DFT results

Crystal; Space group; Functional; Formation energy [eV/atom]
Ni5Al3; Cmmm; r2SCAN; -0.56
GdYO2; P63/mmc; BEEF-vdW; -2.92
Na6ScNb3Si6O24; P1; r2SCAN; -2.85
NbRhP; Pnma; r2SCAN; -0.97
Gd3CdAlS7; P6_3; r2SCAN; -1.84
Y2MgCu2; P4/mbm; r2SCAN; -0.23
Ni2TiAl; Fm-3m; r2SCAN; -0.64
Mn3AlC; Pm-3m; r2SCAN; -0.18